Simulation summary

[r²SCAN] Ag5AlCa6 [Immm, #71]: Ca 3d projected DOS at the Fermi level (states/eV per Ca atom) = 0.61, Ag 4d projected DOS at the Fermi level (states/eV per Ag atom) = 0.032, Al 3p projected DOS at the Fermi level (states/eV per Al atom) = 0.87